formula, space group, system, method, electron affinity χ [eV]
HfSSe, No. 8, "nanosheet, 1 layer", HSE06+D3, 4.85